Calculated properties

* LaAu$_5$ (space group F$\bar{4}$3m, No. 216): DFT-r2SCAN formation energy -0.5 eV per atom
* Na$_2$ZnSe$_2$ (space group Cmc2$_1$, No. 36): r2SCAN+rVV10 formation energy -1.1 eV per atom